Computed values

optB88-vdW run on fluorite-type PtSn2, biaxially strained by -0.75% in the (111) plane finished: density of electronic states g(E) within roughly 0.2 eV on either side of the Fermi level = 0.374 states/eV per atom, Fermi-surface average of v_F = 8.764 10⁵ m/s, energy relative to the unstrained structure = 1.101 meV atom⁻¹, average in-plane stress (tensile positive) = -0.942 GPa
GGA-PBEsol run on RuFeP4 in P2/m, +1% biaxial strain in the (001) plane finished: energy relative to the unstrained structure = 3.851 meV atom⁻¹, average in-plane stress (tensile positive) = 4.606 GPa
PET-OMAD-S (machine-learned potential) run on MgSeTe2Zn2 in P3m1, #156 finished: B_0 = 46 GPa
DSH run on BrRhTe in C2/m, #12 finished: theoretical energy band gap = 1.6 eV